DFT results

Q: What does transition-state theory on rev-vdW-DF2//r²SCAN+rVV10 give for the reaction Si-H* + SnCl4 → Si-Cl* + SnHCl3 on H-passivated Si(100)-2×1 with each dimer atom bonded to one H (lateral cell area 1.18 nm², under 10 Pa of gas) (remark: this method missed its lab check on sticking probabilities)?
A: The log10 of the net turnover frequency in s⁻¹ at 150 °C, neglecting competing reactions is -6.8, the log10 of the net turnover frequency in s⁻¹ at 250 °C, neglecting competing reactions is -5.4, the log10 of the net turnover frequency in s⁻¹ at 350 °C, neglecting competing reactions is -4.5 and the log10 of the net turnover frequency in s⁻¹ at 450 °C, neglecting competing reactions is -3.8.

Q: What does PBEsol ΔSCF on r²SCAN geometries give for Mg on Al's site in alpha-Al2O3 in R-3c (charge -1, atom: Al with 6 O at 1.89 to 1.93 Å, 2.7 Å from the defect) (remark: such values missed their lab check, which had only other elements)?
A: The Al 2p binding energy shift with respect to the pristine bulk is -0.55 eV.

Task: estimate the PBEsol + Landauer transport result for Sn at the symmetric Σ5 (310)[001] tilt GB in Mo (bcc) (Mo-site substitution, solute areal density 6.37 nm⁻²) (remark: the same calculation in r2SCAN missed its lab check on pure metals' clean boundaries; the solute changed the boundary's structure; may not be converged).
Answer: additional specific resistance due to the solute 0.425 fΩ m², resistance-area product 1.06 fΩ m², electron reflection coefficient R (mean) 57.3 % and Landauer–Büttiker conductance per unit area 0.5394 ×10¹⁵ S/m²

Task: estimate the rev-vdW-DF2 result for H/Rh(100) (H coverage 1.7 atoms/nm², lowest-energy site) (remark: this method missed its lab check on pure metals).
Answer: hydrogen adsorption energy E$_{ads}$ referenced to gas-phase 1/2 H$_{2}$ (negative values are exothermic) -0.52 eV

Q: What does HSE06 on r²SCAN+rVV10 geometries give for a free-standing (010) film of 8 cation layers cut from polar orthorhombic (Pca21) ZrO2 (polar axis c, in-plane lattice relaxed, with areas as cut, bare) (remark: not checked against measurements; the k-mesh can miss a band edge)?
A: The IP (average of both sides) is 8.14 eV, the χ (mean of both faces) is 2.99 eV and the calculated band gap (counting any surface states) is 5.2 eV.

Q: What does HSE06 on r²SCAN geometries give for an O atom (bonded to 4 Zn; 2.61 Å from the defect) at an O vacancy (charge +2; the missing O was bonded to 1 In, 1 Ga and 2 Zn; nearest metals Zn at 2.0 Å, Ga at 2.1 Å, In at 2.3 Å, Zn at 2.8 Å and Zn at 3.0 Å) in amorphous InGaZnO_x (In/Ga/Zn molar ratio 5/1/6) (remark: such values missed their lab check; a learned potential made the glass)?
A: The ¹⁷O QCC (C_Q) is -2.12 MHz.

Q: What does scalar-relativistic LDA give for an isolated neutral Ar–Pt atom pair (lowest electronic state found, classical scattering, repulsive part of the potential, vs. center-of-mass energy) (remark: not checked against measurements)?
A: The momentum-transfer cross section at 100 eV is 4.14 Å², the momentum-transfer cross section at 300 eV is 2.64 Å², the momentum-transfer cross section at 1000 eV is 1.46 Å² and the momentum-transfer cross section at 3000 eV is 0.759 Å².

Q: What does transition-state theory on rev-vdW-DF2//r²SCAN+rVV10 (no better than guessing on published processes) give for the initial uptake of trichloro(cyclopentadienyl)hafnium with no inhibitor on clean Pt(111) surface versus an a-SiO$_{2}$ surface with 4.1 OH groups per nm² (P$_{prec}$ = 10 Pa) (remark: this method missed its lab check on sticking probabilities; first steps on ideal surfaces, not a film's selectivity; one patch of a glass that a learned potential made; the slab has a lower form; this approach missed its lab check on selectivity; uptake on Pt(111) may be too high; uptake on SiO2 may be too low)?
A: The log10 of the uptake rate ratio of Pt(111) to SiO$_{2}$ at 150 °C is 2.3, the log10 of the uptake rate ratio of Pt(111) to SiO$_{2}$ at 250 °C is 3.0 and the log10 of the uptake rate ratio of Pt(111) to SiO$_{2}$ at 350 °C is 3.3.